Simulation summary

Pb4SSe3 (C2/m), (010) surface, 6.4 Å film by HISS => electron affinity 4.27 eV
AuAgFr₂Cl₆(1 0 0) slab (I4/mmm, No. 139), film 3.6 angstroms in thickness by GGA-PBEsol => electron affinity 4.89 eV